1. Sn3NiPd12 [P4/mmm, no. 123]: MACE-MPA-0 (machine-learned potential) lowest optical phonon at the zone centre (negative if imaginary) 50.31 cm⁻¹
2. Sr2ScAgO6 [Fm-3m]: MACE-MPA-0 (machine-learned potential) lowest optical phonon at the zone centre (negative if imaginary) -149.1 cm⁻¹
3. ScTi3Si2 [Fmm2]: PET-OMat-S (machine-learned potential) lowest optical phonon at the zone centre (negative if imaginary) 156.7 cm⁻¹
4. Mg3Cd2ZnSe6 [P-4m2]: PET-MAD-S 1.6 (machine-learned potential) lowest optical phonon at the zone centre (negative if imaginary) 36.50 cm⁻¹
5. CS2 [Pnma, no. 62]: r²SCAN+D3(BJ) lowest optical phonon at the zone centre (negative if imaginary) 22.85 cm⁻¹
6. WS2, free-standing 2D crystal, strained -1% along both in-plane axes: r2SCAN lowest optical phonon at the zone centre (negative if imaginary) 297.6 cm⁻¹
7. GaIn5As4Sb2 [P3m1, no. 156]: PET-OMAD-S (machine-learned potential) lowest optical phonon at the zone centre (negative if imaginary) 24.57 cm⁻¹
8. Pd2Zr3Si4 [C2/m, no. 12]: PET-OMat-S (machine-learned potential) lowest optical phonon at the zone centre (negative if imaginary) 95.34 cm⁻¹
9. Mg3CdN2O [P4/mmm]: CHGNet 0.3.0 (machine-learned potential) lowest optical phonon at the zone centre (negative if imaginary) -54.90 cm⁻¹
10. PbInPt10 [Pmmm, no. 47]: PET-MAD-S 1.6 (machine-learned potential) lowest optical phonon at the zone centre (negative if imaginary) 36.09 cm⁻¹
11. Rh3VZr2 [Immm, no. 71]: PET-OMat-S (machine-learned potential) lowest optical phonon at the zone centre (negative if imaginary) 50.66 cm⁻¹
12. Ba10N4SeS3 [P1, no. 1]: PET-OMAD-S (machine-learned potential) lowest optical phonon at the zone centre (negative if imaginary) 33.53 cm⁻¹
13. PdYMg [Pnma, no. 62]: PET-OMat-S (machine-learned potential) lowest optical phonon at the zone centre (negative if imaginary) 62.80 cm⁻¹
14. La2SiO5 [C2/c, no. 15], +3% equibiaxial strain in (001), other strain components zero: PBEsol lowest optical phonon at the zone centre (negative if imaginary) 61.09 cm⁻¹, mean electronic relative permittivity 3.529, long-wavelength refractive index (mean over directions) 1.879; vs experiment: unstrained La2SiO5 (P21/c): refractive index = 1.875 (at 589 nm, greatest principal value)
15. Al2Cr3TaC2 [P3m1, no. 156]: SevenNet-l3i5 (machine-learned potential) lowest optical phonon at the zone centre (negative if imaginary) 59.13 cm⁻¹
16. BiTaNa2S6 [R-3, no. 148]: MACE-MPA-0 (machine-learned potential) lowest optical phonon at the zone centre (negative if imaginary) -64.08 cm⁻¹
17. Sn7Ge2Si5 [R3m]: PET-OMAD-S (machine-learned potential) lowest optical phonon at the zone centre (negative if imaginary) 24.24 cm⁻¹
18. Mn2HgMgTe4 [R3m, no. 160]: MACE-MPA-0+D3(BJ) (machine-learned potential) (remark: not the ground state) lowest optical phonon at the zone centre (negative if imaginary) 20.78 cm⁻¹
19. LaZn3O4 [Pm-3n]: HSE06 lowest optical phonon at the zone centre (negative if imaginary) 62.79 cm⁻¹
20. InAlGe2O7 [C2/m]: MACE-MPA-0 (machine-learned potential) lowest optical phonon at the zone centre (negative if imaginary) 35.17 cm⁻¹
21. Be3HgS3Te [P3m1, no. 156]: PET-MAD-S 1.6+D3(BJ) (machine-learned potential) lowest optical phonon at the zone centre (negative if imaginary) 34.10 cm⁻¹
22. AgRbCsAs [P21/m, no. 11]: MACE-MPA-0 (machine-learned potential) lowest optical phonon at the zone centre (negative if imaginary) 43.78 cm⁻¹
23. Sc3O [P63/mcm, no. 193]: HSE06 lowest optical phonon at the zone centre (negative if imaginary) 158.8 cm⁻¹
24. Cu13Pd2 [P-1, no. 2]: MEAM (force field) lowest optical phonon at the zone centre (negative if imaginary) 105.6 cm⁻¹